First-principles data

## MnPd₄Cu₃ intermetallic [P4/mmm], Ag at the Cu position (site 2 of 3), 1 in 12
r²SCAN results
remark: not the ground state
D(E) averaged from about 0.4 eV below to about 0.4 eV above E_F: 0.353 states/eV per atom
spin polarisation near the Fermi level: -1.14 %
total spin moment m_s of the cell: 18.98 μ_B
maximum atom-resolved spin moment: 4.257 μ_B

## CaPtSb [Pnma]
vdW-DF results
D(E) averaged from about 0.4 eV below to about 0.4 eV above E_F: 0.393 states/eV per atom

## Zr4Ru7Ge6 [Im-3m]
HSEsol results
D(E) averaged from about 0.4 eV below to about 0.4 eV above E_F: 0.222 states/eV per atom

## yttrium titanium indium nitride (Y₂TiInN) [P4/mmm]
GGA-PBEsol results
D(E) averaged from about 0.4 eV below to about 0.4 eV above E_F: 0.677 states/eV per atom
spin polarisation near the Fermi level: 15.05 %
G_Hill: 68.38 GPa
VRH Young's modulus: 168.7 GPa
elastic constant C11: 199.8 GPa
elastic constant C12: 21.59 GPa

## TiTaNbRu3 [P4mm], Mn substituting for Ta, 1 in 4
r2SCAN+rVV10 results
D(E) averaged from about 0.4 eV below to about 0.4 eV above E_F: 0.635 states/eV per atom
spin polarisation near the Fermi level: 9.24 %
total spin moment m_s of the cell: 5.575 μ_B
maximum atom-resolved spin moment: 4.050 μ_B

## zirconium tantalum niobium nitride (ZrTaNb₄N₆) [P3m1], W at the Nb position (site 4 of 4), 1 in 16
WC results
D(E) averaged from about 0.4 eV below to about 0.4 eV above E_F: 0.251 states/eV per atom

## NbNi₂Al intermetallic [P4/mmm], Au at the Ni position, 12.5% Au
HSE06 results
D(E) averaged from about 0.4 eV below to about 0.4 eV above E_F: 0.505 states/eV per atom

## Mo2V2S5Te3 [P3m1]
HSE06 results
D(E) averaged from about 0.4 eV below to about 0.4 eV above E_F: 0.162 states/eV per atom
spin polarisation near the Fermi level: 21.77 %
maximum atom-resolved spin moment: 1.275 μ_B

## SrMg₂Sn₄ intermetallic [P1̄], neutral vacant Sr site, 28-atom cell
HSE06 results
D(E) averaged from about 0.4 eV below to about 0.4 eV above E_F: 0.308 states/eV per atom

## scandium titanium nitride (ScTiN) [Pnma]
r²SCAN results
D(E) averaged from about 0.4 eV below to about 0.4 eV above E_F: 0.722 states/eV per atom

## tantalum silicide (Ta₂Si) [I4/mcm], Sn at the Si position, 1 in 8
HSE06 results
D(E) averaged from about 0.4 eV below to about 0.4 eV above E_F: 0.443 states/eV per atom

## magnesium nickel platinum sulfide (Mg₄NiPtS₈) [C2/m]
GGA-PBEsol results
D(E) averaged from about 0.4 eV below to about 0.4 eV above E_F: 0.360 states/eV per atom
mixing energy relative to Mg₂NiS₄ and Mg₂PtS₄ in the Imma structure: -0.740 meV/atom